First-principles data

When RbNp2F7 (Cmmm) is calculated with r2SCAN meta-GGA, the theoretical energy gap is 1.44 eV. We ran HSE06 + spin-orbit coupling on hole transport in AgBiO$_{8}$S$_{2}$ (No. 148) and found that its peak relaxation-time-normalized power factor at 300 K is 19 ×10¹⁰ W/(m K² s), its peak relaxation-time-normalized power factor at 600 K is 24 ×10¹⁰ W/(m K² s) and its peak relaxation-time-normalized power factor at 900 K is 22 ×10¹⁰ W/(m K² s). We ran r2SCAN meta-GGA on Ca3PdPt (P21/c) and found that its electric field gradient V$_{zz}$ at Pt is -15.5 ×10²¹ V/m² and its electric field gradient asymmetry η at the platinum nucleus is 0.89. When Cr$_{3}$Pd$_{2}$ (No. 12) is calculated with r2SCAN meta-GGA, the resistivity × MFP, worst axis is 20.0 ×10⁻¹⁶ Ω m². When the O$_{F}$ defect in PbCl2-type barium difluoride (4c site (0.36, 0.25, 0.43), most favorable growth conditions for this defect) is calculated with r²SCAN with HSE06 band edges, the defect formation energy of the +2 charge state for E$_{F}$ at the valence band edge is -1.88 eV. We ran r²SCAN + spin-orbit coupling on holes in RbPO3 (P21/c) (remark: The holes are so heavy that they may hop rather than move in bands, which the calculation assumes) and found that its peak relaxation-time-normalized power factor at 300 K is 5.6 ×10¹⁰ W/(m K² s). When the Mössbauer signal from 197Au nuclei in Au$_{3}$Sn$_{6}$Sr$_{2}$ (No. 189) is calculated with r2SCAN meta-GGA, the Au Mössbauer ΔE$_{Q}$ is -0.70 mm/s, the electric field gradient V$_{zz}$ at Au is -6.19 ×10²¹ V/m² and the electric field gradient asymmetry η at the gold nucleus is 0.62. We ran r2SCAN meta-GGA on IrNi$_{2}$PdSi$_{2}$ (No. 99) and found that its electric field gradient V$_{zz}$ at Ir is -15.7 ×10²¹ V/m² and its electric field gradient asymmetry η at the iridium nucleus is 0.00.